Calculated properties

amorphous InGaZnO4 cooled from the melt at 270 K/ps, O atom (bonded to 2 In, 1 Ga and 1 Zn; 2.82 Å from the defect) at interstitial H (charge -1; as H on metal; nearest metals Zn at 1.6 Å, In at 2.1 Å, Ga at 2.3 Å, Ga at 2.9 Å and Ga at 3.0 Å) by HSE06 on r2SCAN geometries (remark: such values missed their lab check; a learned potential made the glass; usually not the lowest form at this charge) → quadrupole coupling C_Q of ¹⁷O 2.69 MHz